At the ωB97M-V//r2SCAN+rVV10 level, the reaction O-H* + O-TaCl4* → (O)2TaCl3* + HCl (later ligand exchange; following O-H* + TaCl5 → O-TaCl4* + HCl; the grafted Ta is bonded to one O and one OH of the surface) on amorphous SiO2 with 4.1 OH per nm² (1.45 nm² cell) (remark: r2SCAN+rVV10 missed its lab check on barriers; a higher saddle may lie on the way; one patch of a glass that a learned potential made; the saddle may be that of another motion) shows a forward activation energy of 0.49 eV, a reverse reaction barrier relative to the adsorbed product state of 0.09 eV and an energetic span of the reaction path, desorption included (largest rise from any state to a later one) of 0.83 eV.

According to rev-vdW-DF2//r2SCAN+rVV10, the etch step (*Si)2CCl2 + HCl(g) → (*Si)CHCl2 + *SiCl (HCl breaking the C-Si back bond; once the site has reacted with 1 Cl2; C in place of the reacting Si atom) on Si(100)-(2×1), with one Cl on each dimer atom (1.18 nm² cell) (remark: r2SCAN+rVV10 missed its lab check on barriers; a lower path may exist; includes the strain of a crowded layer) has an activation barrier relative to the adsorbed reactants of 2.04 eV, a ΔE‡ measured from the separated reactants of 1.89 eV, a reverse barrier of 2.33 eV and an effective activation energy E<sub>a</sub>,eff (greatest rise from any state to any later state) of 2.04 eV.